Crystal, System, Method, Remark, Result
"HCOOH adsorbed on GaN(0001), with OH on three in four of the top Ga atoms and H2O on the rest", "coverage 0.95 per nm², intact", r2SCAN+rVV10, "the slab has an unscreened polarization field; the surface is metastable, as it has a lower form", "shortest hydrogen bond (O-H···O, from the adsorbate's H to the acceptor) 1.50 Å; largest change in O-H bond length on adsorption 0.066 Å; largest change in C-O bond length on adsorption -0.046 Å; largest change in C-H bond length on adsorption 0.001 Å"
"EtSH adsorbed on hydroxylated MgO(111), with 13.1 bridging OH per nm²", "adsorbed as the whole molecule, 1.09 per square nanometre", r2SCAN+rVV10, -, "shortest hydrogen bond (S-H···O, from the adsorbate's H to the acceptor) 2.24 Å; largest change in S-H bond length on adsorption 0.012 Å"